Simulation summary

Calculations on Mg2Hg2Se3Te (No. 160) with PET-OMat-S (machine-learned potential) (remark: without LO-TO splitting) yield an ω_max(Γ) of 287 1/cm.